Calculated properties

Sr on Al's site in wurtzite AlN (space group P63mc) (charge 0, spin 1/2, about Cs symmetry, nucleus: Al with 4 N at 1.87 to 1.90 Å, 3.19 Å from the atom with the most spin) was studied in HSE06 (remark: the isotropic part lacks core polarization), where its ²⁷Al isotropic hyperfine coupling constant equals 1.38 MHz and its b(²⁷Al) = (A∥ − A_iso)/2 equals 0.72 MHz. Within r2SCAN on HSE06 geometries, a Zr–C defect pair (Zr_Al–C_O) in corundum (Al₂O₃) (charge 0, spin 1/2, about C1 symmetry, nucleus: Al with 5 O at 1.83 to 2.07 Å and 1 C at 1.94 Å, 1.94 Å from the atom with the most spin) (remark: the isotropic part lacks core polarization) is found to have a ²⁷Al isotropic hyperfine coupling constant of -31.4 MHz and a b(²⁷Al) = (A∥ − A_iso)/2 of 2.07 MHz.